A complex of a Sc-for-Al substitution and a Ca-for-Al substitution (ScAl–CaAl) in AlN (charge +1, spin 1, about Cs symmetry, nucleus: Al with 4 N at 1.85 to 1.91 Å, 1.91 Å from the atom with the most spin, mean of 2 alike) was studied in HSE, where its ²⁷Al quadrupolar coupling constant equals 6.52 MHz, its EFG asymmetry parameter η equals 0.68, its atomic spin population (Voronoi partitioning) equals -0.005 electrons, its site-projected net spin of s character (PAW sphere) equals -0.003 electrons, its p-projected spin magnetization within the atom's PAW sphere equals -0.006 electrons and its d contribution to the site's PAW-sphere spin magnetisation equals 0.003 electrons.
A Mo-for-Al substitution (MoAl) in α-Al2O3 (charge +1, spin 1, about C1 symmetry, nucleus: Al with 6 O at 1.85 to 1.97 Å, 3.28 Å from the atom with the most spin) was studied in HSE, where its ²⁷Al quadrupolar coupling constant equals 1.78 MHz, its EFG asymmetry parameter η equals 0.07, its atomic spin population (Voronoi partitioning) equals 0.005 electrons, its site-projected net spin of s character (PAW sphere) equals 0.002 electrons, its p-projected spin magnetization within the atom's PAW sphere equals 0.003 electrons and its d contribution to the site's PAW-sphere spin magnetisation equals 0.001 electrons.